r2SCAN+rVV10 gives P6/mmm VB2(10-11) on R-3m Bi2Te2S(0001) (remark: this method failed a lab check: work of separation) a work of separation of 0.53 J/m².
r2SCAN+rVV10 gives Fm-3m LaSb(100)/P42/m PdS(001) (remark: this method failed a lab check: work of separation) a work of separation of 1.81 J/m².
r2SCAN+rVV10 predicts that P4/mmm MnPt(101)/R-3 CaSnO3(0001) (remark: this method failed a lab check: work of separation) has a work of separation of 0.90 J/m².
r2SCAN+rVV10 gives Cmcm SrSn(001) on Fm-3m LaSe(100) a work of separation of 0.81 J/m², a shortest distance across of 3.15 Å and a contact potential of 1.00 eV.